With RPBE, we obtain for orthorhombic ThAgAu₂ (0 0 1) [Pmmn] an adsorption energy of C by RPBE of 2.72 eV, an adsorption energy of CO by RPBE of -0.82 eV and an adsorption energy of C less that of CO by RPBE of 3.54 eV.
Calculations on orthorhombic CsInZr₂O₆ [Immm] with r2SCAN+rVV10 yield a density of 5.04 g/cm³, an energy above competing phases of 56 meV/atom and a cohesive energy of 6.20 eV/atom.